PBE gives ScCuSi (scandium copper silicide) [P-62m] a calculated energy gap of 0.00 eV.
r²SCAN predicts that Zr<sub>6</sub>Rh<sub>16</sub>Si<sub>7</sub> (zirconium rhodium silicide) [Fm-3m] has a calculated energy gap of 0.00 eV.
HSE06 gives holmium oxide [R-3c] (remark: 4f levels left out) a calculated energy gap of 5.96 eV. When Ho2O3 (Ia-3) is measured, the band gap is 5.42 eV.
DD-r2SCANH with spin-orbit coupling gives BaCu<sub>2</sub>ThSe<sub>4</sub> (barium copper thorium selenide) [C2/m] a calculated energy gap of 1.77 eV.
HSE06 predicts that TlZnF<sub>3</sub> (thallium zinc fluoride) [Pm-3m] has a calculated energy gap of 5.05 eV.
r²SCAN gives UPtSi [Cmcm] a calculated energy gap of 0.00 eV.
r²SCAN predicts that kesterite-type ZnAg<sub>2</sub>GeS<sub>4</sub> has a calculated energy gap of 1.46 eV. When ZnAg2GeS4 (tetragonal, I-42m) is measured, the band gap is 2.5 eV.
PBE predicts that PdI5Cl [Ima2] has a calculated energy gap of 1.22 eV.
r2SCAN+U gives Zn3Fe3O8 [C2/m] a calculated energy gap of 0.00 eV.
HSE06 predicts that Ba<sub>6</sub>V<sub>2</sub>W<sub>2</sub>O<sub>17</sub> (barium vanadium tungsten oxide) [P6<sub>3</sub>/mmc] has a calculated energy gap of 4.91 eV.
r²SCAN gives TlScTe<sub>2</sub> (thallium scandium telluride) [R-3m] a calculated energy gap of 0.30 eV.
r2SCANh predicts that Ra<sub>2</sub>SnO<sub>4</sub> (radium tin oxide) [I4/mmm] has a calculated energy gap of 3.83 eV.
HSE06 predicts that RuO4 [C2/c] has a calculated energy gap of 3.67 eV.
HSE06 predicts that Ag<sub>2</sub>ZrF<sub>8</sub> (silver zirconium fluoride) [I422] has a calculated energy gap of 3.17 eV.
r²SCAN gives monazite-type CaSO4 [P21/c] a calculated energy gap of 7.06 eV.
HSE06 predicts that Ba<sub>2</sub>OS [R-3m] has a calculated energy gap of 3.05 eV.